Compound	Symmetry	System	Theory	Remark	Median optical transition energy E_med [eV]
Rb2Na2Cu2SbP	Pm	-	r²SCAN	-	3.504
CuNbO3	P21/c	(100) in-plane biaxial strain of +1.6%	r²SCAN	doubtful: two programs disagree under PBEsol	3.224
Hg2Cd6S7Se	P3m1	-	GGA-PBEsol	-	4.449
CuGa2AsSe2	I-4m2	-	EV93	-	3.998
AgNCO	Pm	-	MGGAC	-	6.121
Mg2As2O7	P-1	-	GGA-PBEsol	-	9.618
BaPbCu2Se2F2	P4mm	-	HSE06+BSE	-	5.057
CdTiO3	Pnma	-	mBJ	-	6.174